DFT results

Calculations on the initial uptake of tetrakis(dimethylamido)hafnium after the inhibitor iodoethane (100 Pa; a layer with a one-molecule gap in each cell wherever it stays) on bare W(110) versus amorphous Si3N4 with 4.3 NH2 and 4.3 NH per nm² (precursor at 10 Pa) with transition-state theory on r²SCAN+rVV10 (no better than guessing on published processes) (remark: this method missed its lab check on sticking probabilities; first steps on ideal surfaces, not a film's selectivity; one patch of a glass that a learned potential made; the slab has a lower form; this approach missed its lab check on selectivity; uptake on W(110) may be too high) yield a log10 of the uptake rate on W(110) over that on Si3N4 (150 °C) of -5.1, a log10 of the uptake rate on W(110) over that on Si3N4 (250 °C) of -4.5 and a log10 of the uptake rate on W(110) over that on Si3N4 (350 °C) of -3.8.